| crystal | symmetry | system | theory | remark | result | experimental value |
|---|---|---|---|---|---|---|
| tetragonal germanium dioxide | - | arsenic on the germanium site, charge state +1, free-carrier scattering neglected, defect concentration 1 × 10²⁰ cm⁻³, directionally averaged | r2SCAN + T-matrix and Boltzmann transport | this method missed its lab check on dopants that give free carriers; the defect's scattering is probably a little low; the change in the bonds probably reaches beyond the atoms calculated | lattice thermal conductivity at 300 K with defect scattering from force-constant changes only 51.5 W m-1 K-1 | - |
| cubic diamond (carbon) | - | tellurium at a substitutional site, 1×10²⁰ defects per cm³ in the -1 charge state, 1 unpaired spin each, Te displaced from the lattice site, without phonon-carrier scattering | PBEsol (partly with r2SCAN force constants) + T-matrix and Boltzmann transport | the same calculation in r2SCAN missed its lab check on dopants that give free carriers; leaves out scattering by the defect's spin or reorientation; from a small supercell, whose images affect the defect strongly | mean phonon-defect scattering rate at 4 THz (force-constant perturbation only) 0.66 ns⁻¹; mean phonon-defect scattering rate at 6 THz (force-constant perturbation only) 4.3 ns⁻¹; mean phonon-defect scattering rate at 8 THz (force-constant perturbation only) 26 ns⁻¹; mean phonon-defect scattering rate at 12 THz (force-constant perturbation only) 120 ns⁻¹; mean phonon-defect scattering rate at 16 THz (force-constant perturbation only) 180 ns⁻¹; mean phonon-defect scattering rate at 24 THz (force-constant perturbation only) 170 ns⁻¹ | - |
| SiH3SiH2SiH2/t-MoSi2(112) (Si-terminated) | - | - | r2SCAN+rVV10//rev-vdW-DF2 | the same calculation in rev-vdW-DF2 missed its lab check | formation energy w.r.t. SiH4(g) + H2(g) -1.05 eV | - |
| single gas-phase pair of neutral Ga and Au atoms | - | for the lowest-energy unrestricted determinant found | scalar-relativistic r2SCAN | - | expectation value of S² at a separation of 0.8 Å 2.01; expectation value of S² at a separation of 0.9 Å 2.01; expectation value of S² at a separation of 1 Å 2.01; expectation value of S² at a separation of 1.1 Å 2.01; expectation value of S² at a separation of 1.2 Å 2.01; expectation value of S² at a separation of 1.3 Å 0.00 | - |
| normal O site near the interface of an amorphous SiO2 film on amorphous InGaZnO4 | - | 3.2 Å into the amorphous SiO2 from interface 1, total charge +1, reaction: O-H → H on another O, sought towards the channel's middle | HISS + transition-state theory with a kT/h prefactor | one path at one site in one model; may include a change elsewhere in the stack; not checked against measurements | log10 of the ZPE-corrected forward rate constant in s⁻¹ at 125 °C 2.9; log10 of the ZPE-corrected forward rate constant in s⁻¹ at 400 °C 7.2; log10 kr (s⁻¹, ZPE-corrected, T = 125 °C) -11.4; log10 kr (s⁻¹, ZPE-corrected, T = 400 °C) -1.2 | - |
| unsupported (110) nanosheet comprising 6 cationic layers of t-HfO2 (P42/nmc) | - | hkl for a 3.6 × 3.6 × 5.2 Å cell, 1 O_ads (peroxo) per 26 Å² cell per side | r2SCAN+rVV10 | not checked against measurements; it may have no barrier to the lower form; only metastable | mean Bader charge of the cations in cation layer 1, counted inward from the surface and averaged over the two faces 2.61 e; mean Bader charge of the cations in cation layer 2, counted inward from the surface and averaged over the two faces 2.67 e; mean Bader charge of the cations in cation layer 3, counted inward from the surface and averaged over the two faces 2.67 e | - |
| 4H-silicon carbide | - | vacancy on the silicon sublattice, 4H polytype, charge -2, spin 1, on the quasi-cubic site of Si, about Cs symmetry, nucleus: Si with 4 C at 1.82 to 1.90 Å, 3.69 Å from the atom with the most spin, mean of 2 alike | HSE06 hybrid DFT | not fully relaxed | Voronoi spin population of the atom 0.006 electrons; s-orbital spin population in the atom's PAW sphere -0.003 electrons; p contribution to the site's PAW-sphere spin magnetisation -0.007 electrons; d-projected spin magnetization within the atom's PAW sphere 0.009 electrons | - |
| gas-phase reaction VCl4 → VCl3 + Cl | - | - | a collision-limit estimate on ωB97M(2)//PBE0-D3(BJ) | not checked against measurements | common logarithm of an upper bound on the high-pressure-limit rate constant in s⁻¹ at 200 °C -17.6; common logarithm of an upper bound on the high-pressure-limit rate constant in s⁻¹ at 300 °C -11.5; common logarithm of an upper bound on the high-pressure-limit rate constant in s⁻¹ at 400 °C -7.2 | - |
| non-crystalline Si3N4 functionalized with NH2 at 4.3 groups/nm² and NH at 4.3 groups/nm² | - | surface Si atom (bonded to 3 N, and to O of the adsorbate; 1.4 Å below the adsorbate-free surface's top heavy atom) beside reacted MeSO3H (split into CH3O3S (on Si) and H (on N)), adsorbate coverage of 0.86 per nm² | r2SCAN ΔSCF on r2SCAN+rVV10 geometries | its lab check passed, but had no case like this; one small patch, and a learned potential made the glass; the surface is metastable, as it has a lower form; other products may be lower | Si 2p3/2 binding energy (referenced to the vacuum level of the adsorbate-free surface, calibrated to one measured line) 106.30 eV; binding energy offset of the silicon 2p3/2 photoemission peak from the substrate's own peak 1.06 eV; initial-state term of ΔEB(Si 2p3/2) relative to the substrate line 0.70 eV; core-hole screening contribution to the Si 2p3/2 BE shift relative to the substrate signal 0.36 eV | - |
| amorphous Al2O3 with 7.2 OH per nm² | - | tetrakis(dimethylamido)hafnium adsorbed on a full inhibitor layer of (dimethylamino)trimethylsilane (bound by SiMe3(NMe2) + H* → SiC3H9* + C2H7N; 2.7 per nm²), 1.11 nm² cell | rev-vdW-DF2//r2SCAN+rVV10 | not checked against measurements; one patch of a glass that a learned potential made; the slab has a lower form | adsorption energy of the intact molecule, negative when bound -0.69 eV | - |
| the reaction Ta((CH3)3CN)(NH3)* → Ta((CH3)3CN)(NH2)* + H* on N-terminated ε-TaN(10-11) | - | - | rev-vdW-DF2 | this method missed its lab check | ETS − EIS, with the adsorbed reactant as initial state 0.58 eV | - |
| surface decomposition of HCHO* to CH2* + O* on the Si termination of NiSi2(111) | - | - | harmonic transition-state theory on optB88-vdW//rev-vdW-DF2 | the same calculation in rev-vdW-DF2 missed its lab check on barriers | log10 of the forward rate constant in s⁻¹ at 200 °C 3.6; log10 of the forward rate constant in s⁻¹ at 300 °C 5.3; log10 of the forward rate constant in s⁻¹ at 400 °C 6.6; log10(k_rev/s⁻¹) at 300 °C, per site at unit coverages 5.0; log10 γ at 300 °C, γ = reaction probability per gas-surface collision -0.1 | - |
| originally unterminated anatase TiO2(101) in which 5.2 oxygen atoms per nm² have each been exchanged for 2 bromine | - | 1.16 nm² surface cell | r2SCAN+rVV10 | a rebuilt layer, which a real surface needn't reach | mean Bader charge on the unmodified surface, lifted Ti bonded to 1 added Br 2.29 e; final mean Bader charge on lifted surface Ti with 1 bonds to added Br 2.23 e; average length of the intact Ti–O back bonds before surface modification (lifted surface Ti bonded to 1 added Br) 1.894 Å; average length of the intact Ti–O back bonds after surface modification (lifted surface Ti bonded to 1 added Br) 1.879 Å | - |
| ordered In0.125Al0.875N | Cm | bismuth on the aluminum site, ordered compound, not a random alloy, Wyckoff site 2a, 4 × N at d_avg = 1.91 Å | HSE06 hybrid DFT | - | emission FWHM at 300 K for electron capture in charge state +1 0.57 eV | - |
| layered hexagonal AlN alloyed with Lu (16.7% of the cation sublattice), flat layers imposed | - | εxx = εyy = -1% referred to the wurtzite phase's (0001) plane, one SQS realization, Al40Lu8N48 | DFT-LDA | not checked against measurements | unit-cell parameter a 3.157 Å; c-axis lattice constant 4.546 Å | - |
| Heusler LiAg2In | - | monocrystalline, zero surface specularity, mean over crystallographic orientations | PBEsol + a Boltzmann size-effect model | not checked against measurements; its bulk resistivity comes from a calculation that missed its lab check | 295 K resistivity of a 5 nm-thick film 15.4 micro-ohm cm; 295 K resistivity of a 10 nm-thick film 11.3 micro-ohm cm; 295 K resistivity of a 20 nm-thick film 9.04 micro-ohm cm; 295 K resistivity of a 50 nm-thick film 7.67 micro-ohm cm | - |
| gaseous NiBr(NH2)⁺ | - | doublet, cation of: amidobromonickel | PBE0-D3(BJ)//ωB97X-D3(BJ) | a ground state's spin is unsure | ΔEel(doublet → quartet) -0.03 eV | - |
| amorphous InGaZnO4 of low density (5.24 g/cm³) | - | Zn atom (bonded to 4 O; 3.35 Å from the defect) at an O vacancy holding one H (charge +1; as H on metal; the missing O was bonded to 1 In, 1 Ga and 1 Zn; nearest metals Ga at 1.5 Å, Zn at 2.4 Å, In at 3.3 Å, Zn at 3.4 Å and Zn at 3.4 Å) | HSE06 on r2SCAN geometries | such values missed their lab check; a learned potential made the glass | ⁶⁷Zn NMR quadrupolar coupling parameter C_Q -22.2 MHz | - |
| amorphous Ga2O3 | - | O atom (bonded to 3 Ga; 2.65 Å from the defect) at an O vacancy holding two H (charge +2; as one H on metal and a hydroxyl; the missing O was bonded to 4 Ga; nearest metals Ga at 1.8 Å, Ga at 2.1 Å, Ga at 2.2 Å, Ga at 2.4 Å and Ga at 3.3 Å) | HSE06 on r2SCAN geometries | such values missed their lab check; a learned potential made the glass | ¹⁷O quadrupolar coupling constant C_Q 5.73 MHz | - |
| Ru(tmm) adsorbed on Ru(0001) precovered with 11.8 O per nm² | - | 1.02 nm² cell, tmm: trimethylenemethane | optB88-vdW//rev-vdW-DF2 | the same calculation in rev-vdW-DF2 missed its lab check on clean surfaces | E_f [reference phases: Ru(s), CH4(g), H2(g)] 4.89 eV | - |
| one Y atom on a free-standing 1H-MoSe2 sheet with an isolated Mo vacancy | - | adsorbed state, 80-atom supercell of the sheet | r2SCAN+rVV10 | - | HOMO level, with the atom-side vacuum level as zero -4.46 eV; E_LUMO − E_vac (atom side) -3.94 eV | - |
| Ti substituting for Si at the (101) twin boundary in C54 TiSi2 | - | 1.24 solute atoms per nm², with a the shortest axis and c the longest | LAK + Landauer transport | the same calculation in r2SCAN missed its lab check on pure metals' clean boundaries; may not be converged | excess specific resistance relative to the clean boundary 0.457 fΩ m²; areal resistance 1.42 fΩ m²; average electron reflection coefficient 47.9 %; G/A (Landauer) 0.3371 ×10¹⁵ S/m² | - |
| Mo (molybdenum) | Im-3m | (320) facet, stepped surface with (110) terraces, unreconstructed | r2SCAN+rVV10 on rescaled PBEsol geometries | not checked against measurements | work function Φ 4.4 eV | Mo (Im-3m): work function = 4.6 eV (approximate value) |
| the reaction Rh(C2H5)F* → RhF* + C2H5* on Al/Rh-terminated RhAl(110) | - | - | r2SCAN+rVV10//rev-vdW-DF2 | the same calculation in rev-vdW-DF2 missed its lab check; further bonds break past the saddle | ETS − EIS, with the adsorbed reactant as initial state 0.91 eV | - |
| amorphous SiO2 with 4.1 OH per nm² | - | bis(acetylacetonato)dicarbonylruthenium adsorbed, 1.45 nm² cell, gas at 10 Pa | transition-state theory on HSE06-D3(BJ)//r2SCAN+rVV10 | not checked against measurements; one patch of a glass that a learned potential made; the slab has a lower form | log10 θ_mol,eq (fractional, non-reactive) at 250 °C -4.0 | - |
| lone Ru adatom at a square-microfaceted A step on Pt(111) | - | - | transition-state theory on RPBE with PBEsol's prefactor | the same calculation in r2SCAN+rVV10 missed its lab check on barriers; the adatom is metastable, as it's lower once it enters or rearranges the surface | k_terrace per path for hopping (T = 25 °C) 2e+09 s⁻¹; k_terrace per path for hopping (T = 100 °C) 8.7e+09 s⁻¹; k_terrace per path for hopping (T = 250 °C) 4.6e+10 s⁻¹; k_terrace per path for hopping (T = 400 °C) 1.2e+11 s⁻¹ | - |
| wurtzite AlN with Mg on 16.7% of the cation sites and Hf on 16.7% of the cation sites | - | (0001) film at +1% biaxial strain, one quasi-random Al32Mg8Hf8N48 cell | r2SCAN+rVV10 | - | unit-cell volume per cation site 23.02 Å³; lattice parameter ratio c/a 1.523; mean wurtzite u value 0.3949; average in-plane normal stress, (σ1 + σ2)/2, tension positive 3.1 GPa | - |
| InP (indium phosphide) | F-43m | O substituting for P at an intrinsic stacking fault (ISF) on (111), q = +1, with respect to the same defect in the bulk on the polar fault's low-energy side | HSE06 on r2SCAN geometries (VASP) | not checked against measurements; uncertain by about 0.005 eV from the potential step across the fault | relative energy of the site in a hexagonally stacked layer 0.4 Å from the fault centre towards the anion-terminated face -0.001 eV; E_site at d = 3.0 Å from the fault center (cation-face side, hexagonal layer) -0.023 eV | - |
| 2H-WSe2 (space group P63/mmc) doped with 2.0×10²¹ cm⁻³ niobium occupying 12.5% of the tungsten sites | - | ordered uncharged dopants in a bulk layered crystal, r2SCAN+rVV10-optimized lattice of the undoped material, spin-orbit effects ignored | HSE06 on r2SCAN+rVV10 geometries | not checked against measurements | mean energy of the majority-spin Nb d level in the conduction band (above the valence band edge) 2.87 eV; bottom of the majority-spin Nb d level in the conduction band (above the valence band edge) 2.61 eV; top of the majority-spin Nb d level in the conduction band (above the valence band edge) 3.36 eV; filling of the majority-spin Nb d level in the conduction band 0.0 %; share on Nb of the majority-spin Nb d level in the conduction band 32 % | - |
| the reaction CH3CCH2N(CH3)CH3* → CH3CCHN(CH3)CH3* + H* on Al/Ni-terminated NiAl(110) | - | - | rev-vdW-DF2 | this method missed its lab check | ETS − EIS, with the adsorbed reactant as initial state 0.56 eV | - |
| wurtzite AlN with O on 6.25% of the anion sites and compensating vacancies on 2.08% of the cation sites | - | (0001) film at 0% biaxial strain, Al47N45O3 cell, single domain | r2SCAN+rVV10 | this method missed its lab check | d33,f along the film normal 4.04 pm/V | - |
| single gas-phase pair of neutral Fe and Rb atoms | - | lowest-energy electronic solution found, vs. two non-interacting atoms | scalar-relativistic ωB97M-V | not checked against measurements | pair interaction energy at an interatomic distance of 1.2 Å 45.47 eV; pair interaction energy at an interatomic distance of 1.3 Å 29.50 eV; pair interaction energy at an interatomic distance of 1.4 Å 19.30 eV; pair interaction energy at an interatomic distance of 1.5 Å 12.80 eV; pair interaction energy at an interatomic distance of 1.6 Å 8.691 eV; pair interaction energy at an interatomic distance of 1.8 Å 4.115 eV | - |